Calculated properties

La4Co3FeO12 in P-1 | DFT (r2SCAN) | volume per atom 11.3 Å3/atom
La3Cu28TiO48 in P1 | r²SCAN+U | volume per atom 9.7 Å3/atom